Simulation summary

| crystal | symmetry | case | functional | remark | result |
|---|---|---|---|---|---|
| gaseous BHBr2 | - | name: dibromoborane | ωB97X-D3(BJ) | - | harmonic wavenumber of normal mode 1 of 6 in order of increasing frequency 179 cm-1; harmonic wavenumber of normal mode 2 of 6 in order of increasing frequency 618 cm-1; harmonic wavenumber of normal mode 3 of 6 in order of increasing frequency 749 cm-1; harmonic wavenumber of normal mode 4 of 6 in order of increasing frequency 805 cm-1; harmonic wavenumber of normal mode 5 of 6 in order of increasing frequency 1061 cm-1; harmonic wavenumber of normal mode 6 of 6 in order of increasing frequency 2725 cm-1 |
| atomic H adsorbed on Ni/Si-terminated NiSi(111) precovered with 2.6 H per nm² | - | 1.54 nm² cell | optB88-vdW//rev-vdW-DF2 | the same calculation in rev-vdW-DF2 missed its lab check on clean surfaces; the layer rearranges into a higher form than its reference, and a lower one may exist | formation energy with H2(g) as the reference state -0.23 eV |
| adlayer of atomic Si on Si-terminated tetragonal WSi2(112) | - | 1.24 nm² cell | rev-vdW-DF2 | the surface itself rearranges; lies above a mixture of thinner and denser layers in rev-vdW-DF2 | eΦ at an adsorbate coverage of 9.6 per nm² 4.85 eV; average net Bader charge on each adsorbate at 9.6 nm^-2 0.05 e |
| NH2/NH-terminated amorphous Si3N4 (4.3 NH2/nm², 4.3 NH/nm²) | - | reaction N-H* + MoCl5 → N-MoCl4* + HCl at a full inhibitor layer of butanoic acid (bound by nPrCOOH + NH2* → C4H7O2* + NH3; 4.3 per nm²), less one molecule per cell,, 1.16 nm² cell | r²SCAN+rVV10 | not checked against measurements; its edge-sharing tetrahedra may be unusually reactive; one patch of a glass that a learned potential made; the separated products may be too high; the slab has a lower form | E(separated products) − E(separated reactants) 0.85 eV |
| second transition state in the aqueous cleavage of the Si-O bond of Si(OSiH3)2F-OSiH3 (a cluster model of SiO2) by water (helped by NH4⁺) | - | 3 further explicit waters, etchant at 1 mol/L, associative path; at this point: H transfer | ωB97M-V/SMD//B3LYP-D4 | - | Si-O Wiberg bond order (bond to the leaving group) 0.69; IAO charge on the central Si atom 1.90 e; intrinsic atomic orbital (IAO) charge of the departing oxygen -1.02 e |
| initially bare Ir(111), after adsorbing 7.9 S per nm² | - | reaction 1/2 S2(g) → S(surface), 0.76 nm² cell | r²SCAN+rVV10 | this method missed its lab check | mean ΔE_rxn from zero up to this coverage -2.60 eV; average ΔE of reaction over the coverage range from 5.2 per nm² to the present coverage -1.32 eV |
| gas-phase dissociation AuMe(PMe3) → AuMe + PMe3 | - | - | B2GP-PLYP-D3(BJ)//ωB97X-D3(BJ) | not checked against measurements | dissociation energy at 0 K 2.10 eV |
| Ni2Si | Pnma, orthorhombic | substitutional Pt on the Si site | LAK + defect scattering theory | not checked against measurements | Tr(Δρ0)/(3c) (c → 0) 24.0 μΩ cm per at.% |
| a-SiO2 with a surface OH coverage of 4.1 per nm² | - | reaction O-H* + HfI4 → O-HfI3* + HI at a full inhibitor layer of trimethoxy(propyl)silane (bound by Si(nPr)(OMe)3 + H* → SiC5H13O2* + CH4O; 2.8 per nm²), less one molecule per cell,, 1.45 nm² cell | HSE06-D3(BJ)//r²SCAN+rVV10 | not checked against measurements; one patch of a glass that a learned potential made; the slab has a lower form | transition-state energy relative to the separated reactants -1.08 eV; transition-state energy relative to the adsorbed state 0.47 eV; ETS(inhibited) − ETS(uninhibited), each at its best site -0.14 eV; reaction energy to the adsorbed products, relative to the separated reactants -1.46 eV; E(separated products) − E(separated reactants) -1.03 eV |
| oxygen-deficient tetragonal HfO2 (P42/nmc), 1.56% of O sites vacant with no charge compensation | - | clamped to the polar phase's (111) plane at 0% biaxial strain, in its own lowest orientation, Hf32O63 cell | DFT (PBEsol) | the same calculation in r2SCAN+rVV10 missed its lab check; functionals disagree widely | mean static dielectric constant at fixed strain 87.5; static permittivity normal to the film at fixed strain, with its fourfold axis at about 55° to the film's normal 99.7; ε_min^S (static, smallest principal value) 18.1; intermediate principal static κ at fixed strain 100.6; largest principal static relative permittivity ε^S 143.7 |
| gaseous Ir(SiH2Cl)CpCl(CO) | - | - | ωB97X-D3(BJ) | - | molecular dipole moment 5.70 D |
| chlorine incorporated in place of oxygen in the amorphous InGaZnO4 network | - | at an O site originally bonded to Zn at 1.91 Å, In at 2.16 Å, In at 2.16 Å, In at 2.29 Å, Fermi level at the conduction band minimum, against ½Cl2 and ½O2 | r2SCAN meta-GGA | a learned potential made the glass; not checked against measurements; one site in one model | formation energy in charge state +1 2.47 eV |
| cluster of 5 Mo atoms on the bare RuAl(110) surface | - | lowest form found, unreacted with the surface | r²SCAN+rVV10 | this method missed its lab check; the program warned about an electronic state; the slab's magnetism may be an artefact | binding energy per atom relative to isolated adatoms (positive = bound) 0.39 eV; adatom detachment energy (one atom, final state an isolated adatom) 0.68 eV; ΔE per atom relative to bulk metal 1.07 eV; mean adsorption energy per atom relative to free atoms (positive = exothermic) 4.91 eV; E_3 + E_2 − EN (adsorbed clusters, N the total number of atoms) 1.16 eV |
| diamond cubic Si | Fd-3m | interstitial Ni, in the lowest form on its migration path | DFT (PBEsol) | a rival form or path lies close; the same calculation in r2SCAN missed its lab check | minimum principal component of the elastic dipole tensor for q = 0 (positive = expansive) 1.5 eV; median of the three elastic dipole tensor eigenvalues for the defect with charge 0 (positive when the crystal tends to expand) 1.5 eV; highest principal component of the elastic dipole tensor, P_max (charge state 0, positive for expansion of the host) 2.7 eV |
| an isolated pair of neutral Y and Bi atoms | - | lowest electronic state found, relative to the separate atoms | scalar-relativistic r²SCAN | not checked against measurements | E_int at R = 0.8 Å 748.6 eV; E_int at R = 0.9 Å 464.8 eV; E_int at R = 1 Å 298.4 eV |
| amorphous In-Ga-Zn oxide (In:Ga:Zn = 1:3:6) | - | Ga atom (bonded to 4 O; 3.97 Å from the defect) at interstitial H (charge -1; as H on metal; nearest metals Zn at 1.7 Å, In at 1.9 Å, Zn at 2.8 Å, Zn at 2.9 Å and Zn at 3.2 Å) | LAK on r²SCAN geometries | such values missed their lab check; a learned potential made the glass; usually not the lowest form at this charge | ⁷¹Ga quadrupole coupling C_Q (eQV_zz/h) -8.5 MHz |